Simulation summary

We ran r²SCAN on MgNi9Ge2 (space group P4/mmm) and found that its formation energy is -0.17 eV atom⁻¹.
When Tl2TeAt4 (space group I4/mmm) is calculated with r²SCAN shifted to the HSE06 gap + spin-orbit coupling, the zero-frequency electronic refractive index is 3.15, the high-frequency relative permittivity is 9.92, the index of refraction at 589 nm is 3.96, the long-wavelength refractive-index anisotropy is 0.964, the birefringence at 589 nm is 1.609 and the threshold energy for direct absorption of 1 per micrometer is 1.42 eV.
We ran r²SCAN on tetragonal TiTaMo$_{6}$ (space group P4/mmm) and found that its titanium 3d occupation number per atom is 2.8, its centroid of the occupied Ti 3d PDOS (E$_{F}$ = 0) is -1.59 eV, its tantalum 5d occupation number per atom is 3.9, its centroid of the occupied Ta 5d PDOS (E$_{F}$ = 0) is -2.35 eV, its molybdenum 4d occupation number per atom is 5.2 and its centroid of the occupied Mo 4d PDOS (E$_{F}$ = 0) is -2.35 eV.
When double perovskite Ca$_{2}$InTaO$_{6}$ is calculated with r²SCAN + spin-orbit coupling, the r²SCAN bandgap including SOC is 4.59 eV.
We ran r²SCAN on Pt5Cu6Au (space group Cmmm) and found that its atomic volume is 13.6 A^3/atom.
When NaRhUS3 (space group Cmcm) is calculated with r²SCAN, the distance between the nearest rhodium and sulfur atoms is 2.32 Å, the distance between the nearest uranium and sulfur atoms is 2.69 Å and the distance between the nearest sodium and sulfur atoms is 3.00 Å.
When orthorhombic LiAlB$_{14}$ (space group Imma) is calculated with r²SCAN, the average partial charge on lithium by Bader partitioning is 0.91 e, the average partial charge on aluminum by Bader partitioning is 2.45 e and the average partial charge on boron by Bader partitioning is -0.24 e.
We ran r²SCAN on tetragonal La$_{2}$Ag$_{4}$InAl$_{3}$ (space group P$\bar{4}$m2) and found that its reflectivity for light of wavelength 450 nm is 45 %, its reflectivity for light of wavelength 550 nm is 54 %, its reflectivity for light of wavelength 633 nm is 56 % and its reflectivity for light of wavelength 650 nm is 56 %.
When tetragonal YMgPt$_{6}$ (space group P4/mmm) is calculated with r²SCAN, the distance between the nearest magnesium and platinum atoms is 2.76 Å, the shortest Pt–Pt bond length is 2.76 Å and the distance between the nearest yttrium and platinum atoms is 2.85 Å.
When Y3RhAg2In3 (space group P-62m) is calculated with r²SCAN, the mean ε2 over 800–2500 nm (interband only, no Drude term) is 29.
When VRuRhGa (space group F-43m) is calculated with r²SCAN, the mean V Bader volume is 9.2 Å3, the mean Ru Bader volume is 16.8 Å3, the mean Rh Bader volume is 16.7 Å3 and the mean Ga Bader volume is 11.2 Å3.
When CsRb2InI4 (space group P2/m) is calculated with HSE, the calculated lowest direct bandgap is 3.75 eV, the calculated band gap including spin-orbit coupling is 3.60 eV and the calculated SOC-corrected minimum direct gap is 3.64 eV.
We ran r²SCAN on tetragonal ZrTiCoPd (space group P4mm) and found that its Drude plasma frequency is 3.89 eV, its Fermi-surface rms average of v$_{F}$ is 4.03 ×10⁵ m/s, its figure of merit ρ$_{0λ}$ is 14.6 ×10⁻¹⁶ Ω m², its minimum unscreened plasma frequency is 2.47 eV, its largest principal plasma frequency is 4.43 eV and its ρ × λ (best axis) is 11.5 ×10⁻¹⁶ Ω m².
We ran r²SCAN on CaAu2Ga2 (space group I4/mmm) and found that its ħω_p (intraband, unscreened) is 6.45 eV, its first (lowest) plasmon energy is 11.17 eV, its −Re(ε)/Im(ε) at a wavelength of 633 nm is 0.91, its percentage of solar radiation absorbed by an opaque slab is 28 %, its luminous transmittance of a 10 nm thick film is 31 % and its hyperbolic window width is 0.00 eV.
When Au2ZrTe3 (space group P21/m) is calculated with r²SCAN+rVV10, the atomic volume is 27.5 A^3/atom.
When delta-Lu$_{6}$UO$_{12}$ is calculated with r²SCAN, the formation energy is -3.80 eV atom⁻¹.
When orthorhombic Sc$_{8}$Ru$_{2}$Ga (space group Imm2) is calculated with r²SCAN, the CIE 1976 lightness is 77, the a* is 0.00, the CIELAB yellow-blue coordinate b* is 1 and the CIELAB chroma C* is 1.
We ran r²SCAN on rhombohedral CsRhF$_{6}$ (space group R$\bar{3}$) and found that its mean Rh spin moment together with the spin it induces in its surroundings is 2 Bohr magnetons.
We ran r²SCAN+rVV10 shifted to the HSE06 gap on C6H8N2O6 (space group C2/c) and found that its zero-frequency electronic refractive index is 1.72, its high-frequency relative permittivity is 2.95, its index of refraction at 589 nm is 1.75, its long-wavelength refractive-index anisotropy is 0.340, its birefringence at 589 nm is 0.376 and its Abbe's number is 28.
When triclinic PdGe$_{12}$Si$_{16}$P$_{3}$ (space group P1) is calculated with r²SCAN, the magnetic moment at the Pd site is 0.09 Bohr magnetons.
We ran r²SCAN+rVV10 on triclinic CdBiSb (space group P1) and found that its cadmium 4d occupation number per atom is 10, its centroid of the occupied Cd 4d PDOS (E$_{F}$ = 0) is -9.18 eV, its bismuth 6s occupation number per atom is 1.9, its centroid of the occupied Bi 6s PDOS (E$_{F}$ = 0) is -11.11 eV, its bismuth 6p occupation number per atom is 3.4 and its centroid of the occupied Bi 6p PDOS (E$_{F}$ = 0) is -2.99 eV.
When tetragonal MoMnAl$_{2}$ (space group P4mm) is calculated with r²SCAN, the shear modulus G is 119 GPa, the E-modulus is 287 GPa, the Poisson's ratio is 0.20, the theoretical density is 6.26 g/cm3, the bulk modulus under hydrostatic loading is 161 GPa and the A^U is 0.97.
We ran r²SCAN+U on rhombohedral BiNiO$_{3}$ (space group R3) and found that its 15 component of the elastic stiffness tensor in Voigt notation is -1.1 GPa.
We ran r²SCAN on monoclinic PdAg$_{5}$Au$_{2}$ (space group Cm) and found that its ħω_p (intraband, unscreened) is 6.78 eV, its minimum unscreened plasma energy over polarizations is 6.53 eV, its −Re(ε)/Im(ε) at a wavelength of 633 nm is 1.3, its percentage of solar radiation absorbed by an opaque slab is 23 %, its luminous transmittance of a 10 nm thick film is 41 % and its hyperbolic window width is 0.00 eV.
We ran r²SCAN on tetragonal LaMnNiGe$_{2}$ (space group I$\bar{4}$m2) and found that its mean ε2 over 800–2500 nm (interband only, no Drude term) is 18.
We ran r²SCAN+U on tetragonal AgBiCu$_{2}$F$_{8}$ (space group I422) and found that its magnetization M is 0.00 μB/atom.
We ran r²SCAN on hexagonal Nb$_{2}$Cr$_{3}$Ru (space group P6$_{3}$/mmc) and found that its 11 component of the elastic stiffness tensor in Voigt notation is 232 GPa, its 12 component of the elastic stiffness tensor in Voigt notation is 108 GPa, its 13 component of the elastic stiffness tensor in Voigt notation is 118 GPa, its 33 component of the elastic stiffness tensor in Voigt notation is 317 GPa and its 44 component of the elastic stiffness tensor in Voigt notation is 80.6 GPa.
We ran r²SCAN on hexagonal K$_{2}$SiF$_{6}$ (space group P6$_{3}$mc) and found that its potassium 3p occupation number per atom is 6.0, its occupied K 3p band center relative to the valence band maximum is -9.17 eV, its silicon 3p occupation number per atom is 0.6, its occupied Si 3p band center relative to the valence band maximum is -3.79 eV, its fluorine 2p occupation number per atom is 5.7 and its occupied F 2p band center relative to the valence band maximum is -1.70 eV.
We ran r²SCAN on TiRuRhSn (space group F-43m) and found that its titanium 3d occupation number per atom is 2.7, its centroid of the occupied Ti 3d PDOS (E$_{F}$ = 0) is -2.93 eV, its ruthenium 4d occupation number per atom is 7.6, its centroid of the occupied Ru 4d PDOS (E$_{F}$ = 0) is -2.87 eV, its rhodium 4d occupation number per atom is 8.4 and its centroid of the occupied Rh 4d PDOS (E$_{F}$ = 0) is -3.48 eV.
We ran r²SCAN+rVV10 on tetragonal Rb$_{2}$EuCuCl$_{6}$ (space group I4/mmm) and found that its atomic volume is 27.6 A^3/atom.
We ran r²SCAN on tetragonal Hf$_{2}$MoIr (space group P4/mmm) and found that its Fermi-level density of states is 0.67 per eV per atom.
We ran r²SCAN+rVV10 on tetragonal K$_{2}$ReCl$_{5}$F (space group I4mm) and found that its energy above the hull (EAH) is 25 meV atom⁻¹, its cohesive energy of the solid is 3.72 eV atom⁻¹, its theoretical density is 3.46 g/cm3 and its formation energy with SOC is -1.796 eV atom⁻¹.